HSE06 predicts that the N-In pair (N_O–In_Hf) in monoclinic hafnium oxide (P2₁/c) (charge +3, spin 1/2, on the O site with 3 Hf at a mean 2.08 Å, about C1 symmetry, nucleus: Hf with 6 O at 2.06 to 2.16 Å and 1 N at 2.43 Å, 2.43 Å from the atom with the most spin) (remark: the isotropic part lacks core polarization) has a Hf-177 isotropic HFCC of -8.49 MHz and an axial part (A∥ − A_iso)/2 of the ¹⁷⁷Hf hyperfine tensor of -0.78 MHz. r2SCAN gives Ce on Pb's site in tetragonal PbTiO3 (P4mm) a cerium Bader net charge at a total defect charge of +2 of 2.45 e and a cerium Bader net charge at a total defect charge of +1 of 2.19 e. harmonic transition-state theory on r2SCAN+rVV10//rev-vdW-DF2 predicts that the reaction Ir(acac)(CO)2* → Ir(CH3C(O)CC(CH3)O)(CO)2* + H* on Ir(211) precovered with 5.5 H per nm² (1.82 nm² cell, acac: acetylacetonate) (remark: the same calculation in rev-vdW-DF2 missed its lab check on clean surfaces' barriers; an adsorbed state may be short-lived; the barrier may be far too high, as the path may not begin at the reactant's lowest pose; may be too fast, as any rise to the separated fragments isn't counted) has a log10(kf/s⁻¹) at 200 °C of 6.9, a log10(kf/s⁻¹) at 300 °C of 8.1 and a log10(kf/s⁻¹) at 400 °C of 9.0. HSE06-D3(BJ)//r2SCAN+rVV10 gives the reaction (O)2Ta(NMe2)3* + H2O → (O)2Ta(NMe2)2(OH)* + HNMe2 (co-reactant's ligand exchange; following O-H* + Ta(NMe2)5 → O-Ta(NMe2)4* + HNMe2 and then O-H* + O-Ta(NMe2)4* → (O)2Ta(NMe2)3* + HNMe2; the grafted Ta is bonded to two O of the surface) on a-SiO₂ at a surface coverage of 4.1 OH/nm² (cell area 1.45 nm²) (remark: one patch of a glass that a learned potential made) a slab LUMO energy relative to vacuum after the reaction step (any gaseous product removed) of -1.63 eV. r2SCAN+rVV10 gives (Ca, Ti) co-doped layered hexagonal AlN with 16.7% Ca and 16.7% Ti on the cation sites, layers held flat (film constrained in plane to the (0001) net of the wurtzite phase, equibiaxial strain 0%, alloy modeled by one Al₃₂Ca₈Ti₈N₄₈ SQS) (remark: not checked against measurements) an a lattice parameter of 3.250 Å and a unit-cell parameter c of 4.542 Å. HSE06 gives the vacancy-La pair (V_O–La_Zr) in m-zirconia (charge 0, spin 1/2, on the O site with 3 Zr at a mean 2.09 Å, about C1 symmetry, nucleus: Zr with 6 O at 2.07 to 2.17 Å, 3.6 Å from the atom with the most spin) (remark: not checked against measurements) a quadrupolar coupling constant of ⁹¹Zr of -55.8 MHz and an asymmetry parameter η of 0.23. BEEF-vdW + harmonic transition-state theory on rescaled rev-vdW-DF2 geometries and vibrations gives fluorine in-diffusion at Rh(111) (the most weakly bound atom of an adsorbed layer of 5.3 F atoms/nm² (3 per cell), with the others left on the surface, from its most stable site on the surface to that 2.15 to 4.3 Å deep) (remark: not checked against measurements; a lower route may have been missed) a log10 of the rate coefficient in 1/s at 200 °C of -44.8, a log10 of the rate coefficient in 1/s at 300 °C of -34.9 and a log10 of the rate coefficient in 1/s at 400 °C of -28.0. HSE06-D3(BJ)//r2SCAN+rVV10 gives the reaction H* → H(g) (desorption of a radical) at a surface N adatom on H-covered InN(0001)-2×2 with N adatoms (1.30 nm² cell) (remark: not checked against measurements) a ΔE_des of 4.86 eV. r2SCAN on r2SCAN+rVV10 geometries gives a free-standing (-111) film of 6 cation layers cut from monoclinic (P21/c) HfO2 (with 2 H2O taken up on each face, doped with 2 Al for Hf and 1 O vacancy per 44 Å² cell, dopants in the second cation layer) (remark: not checked against measurements; sensitive to the arrangement of H) a ΔE_vac(doped) − ΔE_vac(undoped) with ΔE_vac taken as dopant-side face minus far face of -0.39 eV. DD-PBE0 on HSE06 geometries gives a vanadium atom occupying a B lattice site in c-boron nitride (charge +1, spin 1/2, about D2d symmetry, nucleus: N with 3 B at 1.55 to 1.57 Å and 1 V at 1.79 Å, 1.79 Å from the atom with the most spin, mean of 4 alike) a ¹⁴N isotropic hyperfine coupling constant of -4.17 MHz, a ¹⁴N dipolar HFCC A_dip (A∥ = A_iso + 2A_dip) of 1.02 MHz, an e²Qq/h (¹⁴N) of -1.28 MHz and a spin-up minus spin-down electron count in the atom's Voronoi cell of 0.000 electrons. ωB97X-D3(BJ) gives the gas-phase abstraction MoHCp(CO)3 + CH3 → MoCp(CO)3 + CH4 an entropy change of the reaction at 298 K and 1 bar of 6.1 J/(mol K) and a ZPE correction to ΔH_rxn of 18.0 kJ mol⁻¹. LAK on r2SCAN geometries predicts that a Ga atom (bonded to 4 O; 3.18 Å from the defect) at interstitial H (charge +1; as a hydroxyl; nearest metals Zn at 2.3 Å, Zn at 2.4 Å, Ga at 2.8 Å, Zn at 3.1 Å and Ga at 3.2 Å) in non-crystalline In–Ga–Zn oxide with [In]:[Ga]:[Zn] = 1:1:2 (remark: such values missed their lab check; a learned potential made the glass) has a C_Q(⁷¹Ga) of 20.0 MHz. r2SCAN+rVV10 gives an SnS-type monolayer of SnSe (at +2% biaxial strain, in a form that is relaxed from a start with the two planes slid opposite ways, and the metals close together between the chalcogens, on the polar form's lattice) (remark: not checked against measurements) an energy relative to the polar phase of 200.35 meV per 4-atom cell. r2SCAN with half a core hole predicts that an O atom (neighbours Ga at 1.86 Å (which has 4 O), Ga at 1.95 Å (4 O), Zn at 2.05 Å (4 O), In at 2.26 Å (6 O)) in amorphous In-Ga-Zn oxide (In:Ga:Zn = 4:1:1) (defect-free, quenched sample 7, rearranged to a lower form, 1 eV broadening, energy scale calibrated to ZnO's measured peak) (remark: such values missed their lab check; a learned potential made the glass) has a X-ray absorption onset E_onset at the O K edge (0.25 Mb criterion) of 532.76 eV, an intensity-weighted mean energy of the O K-edge absorption (528–548 eV) of 539.20 eV, an E_peak (O K-edge XAS, peak 1 of 2) of 535.0 eV and a position of the 2nd of 2 oxygen K-edge absorption peaks of 539.4 eV. HSE06//r2SCAN+rVV10 gives initially bare rutile TiO2(110), after adsorbing 7.8 HBr per nm² (1.15 nm² cell) (remark: a rebuilt layer, which a real surface needn't reach; sensitive to the slab's thickness) a ΔV_vac relative to the unmodified surface, referenced to the bulk-like potential in the slab interior of 1.52 eV. PBEsol on HSE06 geometries gives an Os atom occupying a Ga lattice site (Os_Ga) in monoclinic gallium oxide (charge +1, spin 1, on the Ga site with 6 O at a mean 2.00 Å, about Cs symmetry, nucleus: O with 2 Ga at 1.88 Å and 1 Os at 1.96 Å, 1.96 Å from the atom with the most spin) a ¹⁷O A_iso of -1.85 MHz, an A_dip(¹⁷O) (A∥ = A_iso + 2A_dip) of -7.35 MHz, a ¹⁷O nuclear quadrupole coupling e²Qq/h of 5.75 MHz and a spin-up minus spin-down electron count in the atom's Voronoi cell of 0.159 electrons.